First-principles data

- single Ru adatom at an A step (with a square microfacet) of Cu(111): transition-state theory on PBEsol with r2SCAN+rVV10's prefactor (remark: the same calculation in r2SCAN+rVV10 missed its lab check on barriers; the adatom is metastable, as it's lower once it enters or rearranges the surface) hop-over (roll-over) step-descent rate per path at 25 °C 7.3e-06 s⁻¹, hop-over (roll-over) step-descent rate per path at 100 °C 0.024 s⁻¹, hop-over (roll-over) step-descent rate per path at 250 °C 240 s⁻¹, hop-over (roll-over) step-descent rate per path at 400 °C 41000 s⁻¹